Formula & Method & Unscreened plasma energy averaged over polarisation directions [eV] & ⟨ρλ⟩ (orientational average) [10⁻¹⁶ Ω m²] \\
\hline
L12 PtAu3 & PBEsol & 6.815 & 9.806 \\